Calculated properties

reaction Ti(N(CH3)2)3* → Ti(N(CH3)2)2* + N(CH3)2* on Si-terminated C54-TiSi2(111) by rev-vdW-DF2 (remark: this method missed its lab check; no saddle, as the path falls straight to the products) => energy of the highest point on the proposed path relative to the adsorbed reactant 0.27 eV
reaction SiN(C(CH3)(NCH(CH3)2))(CH(CH3)2)* → iPr-amd* + Si* on Co/Si-terminated CoSi(100), iPr-amd: N,N'-diisopropylacetamidinate by r2SCAN+rVV10//rev-vdW-DF2 (remark: the same calculation in rev-vdW-DF2 missed its lab check; no saddle, as the path falls straight to the products; the slab's lower magnetic state isn't used) => energy of the highest point on the proposed path relative to the adsorbed reactant 0.21 eV
BHI2* → BHI* + I* on Mo(321) by optB88-vdW//rev-vdW-DF2 (remark: the same calculation in rev-vdW-DF2 missed its lab check; no saddle, as the path falls straight to the products; further bonds break past the saddle) => energy of the highest point on the proposed path relative to the adsorbed reactant 0.05 eV, maximum energy along the proposed reaction path, relative to the gas-phase reactant -1.38 eV
SiHI2(a) → SiI2(a) + H(a) on the Si-terminated (112) face of the tetragonal polymorph of WSi2 by rev-vdW-DF2 (remark: this method missed its lab check; no saddle, as the path falls straight to the products) => energy of the highest point on the proposed path relative to the adsorbed reactant 0.26 eV